First-principles data

With RPA@PBEsol//r2SCAN+rVV10, we obtain for AlMe3 adsorbed on Ru(0001), with a full layer of H in fcc hollows (intact molecule, surface coverage 0.99 nm^-2) (remark: not checked against measurements; counts from the monomer, though the vapour can be largely dimers) a binding energy to the surface (negative if bound) of -0.38 eV.

Calculations on amorphous SiO₂ bearing 4.1 Si-CH₃ per nm², with adsorbed C₂H₆ (intact molecule, surface coverage 0.69 nm^-2) with rev-vdW-DF2//r2SCAN+rVV10 (remark: not checked against measurements; one small patch, and a learned potential made the glass) yield a binding energy to the surface (negative if bound) of -0.31 eV.

With RPBE//rev-vdW-DF2, we obtain for surface-bound Al(CH₃CH(CH₂)CH₃)2Cl on Al₃Ta(110) with aluminum termination (remark: the same calculation in rev-vdW-DF2 missed its lab check; a pose with a barely broken bond is lower; some starts fell apart, so it may be short-lived) a ΔE_ads (negative for stable adsorption) of -0.24 eV and an energy of formation from Al(s), CH₄(g), HCl(g) and H₂(g) of 5.01 eV.

Calculations on imidazole adsorbed on hydroxylated monoclinic HfO2(-111), with 2.3 terminal OH and 2.3 bridging OH per nm² (intact molecule, surface coverage 0.76 nm^-2) with r2SCAN+rVV10 (remark: not checked against measurements) yield a binding energy to the surface (negative if bound) of -1.67 eV.

With r2SCAN+rVV10, we obtain for AlMe2(OiPr) adsorbed on Si(100)-(2×1), with one H on each dimer atom (coverage 0.85 per nm², intact) (remark: not checked against measurements; counts from the monomer, though the vapour can be largely dimers; at best metastable, as a reacted form is lower in r2SCAN+rVV10) a binding energy to the surface (negative if bound) of -0.56 eV.

Calculations on SiH2Cl2 adsorbed on bare wurtzite ZnO(10-10) (coverage 0.75 per nm², intact) with r2SCAN+rVV10 (remark: not checked against measurements; partly dissociated, with a bond stretched by over 18%; a bond of the surface opens) yield a binding energy to the surface (negative if bound) of -2.71 eV.

Calculations on Co(CO)₃(NO) on the hydroxylated (0001) face of alpha-phase Al₂O₃ bearing 15.3 bridging OH nm⁻² (intact molecule, surface coverage 0.73 nm^-2) with ωB97M-V//r2SCAN+rVV10 (remark: not checked against measurements) yield a binding energy to the surface (negative if bound) of -0.53 eV.

With r2SCAN+rVV10, we obtain for tricarbonyl(2,3-dimethylbutadiene)ruthenium adsorbed on amorphous Si3N4 with 4.3 NH2 and 4.3 NH per nm² (intact molecule, surface coverage 0.86 nm^-2) (remark: not checked against measurements; one small patch, and a learned potential made the glass; the surface is metastable, as it has a lower form) a binding energy to the surface (negative if bound) of -0.74 eV.